First-principles data

aqueous-phase Si–N bond cleavage of Si(OSiH$_{3}$)$_{2}$(NH$_{2}$)–NHSiH$_{3}$ (silicon oxynitride cluster) by F⁻ in the presence of NH$_{4}$⁺, 3 further explicit waters, etchant at 1 mol/L, its parts already together, associative path / PBE0-D3(BJ)/SMD//B3LYP-D4 (remark: this method missed its lab check; ωB97M-V's Si-N barriers are far below those from measured etch rates) / Gibbs free energy barrier at 25 °C (largest rise from the reactants or any preceding minimum) 47.7 kJ/mol / common logarithm of the transition-state theory (TST) rate per bond per second with 1 molar pre-associated etchant at 25 °C 4.4
amorphous In-Ga-Zn-O (In:Ga:Zn = 10:1:1), O atom (bonded to 4 In; 3.55 Å from the defect) at an O vacancy (charge 0; the missing O was bonded to 3 In; nearest metals In at 2.1 Å, In at 2.2 Å, In at 2.8 Å, In at 3.6 Å and In at 3.6 Å) / DFT (r2SCAN) (remark: not checked against measurements; a learned potential made the glass; it may ionize in a larger cell; includes a lasting rearrangement of the glass; with the core hole its sign may differ) / O 1s binding energy shift without final-state effects, relative to the O average in the defect-free film 0.43 eV / ΔE$_{B}$(O 1s, initial state) with respect to the same site in the defect-free cell 0.62 eV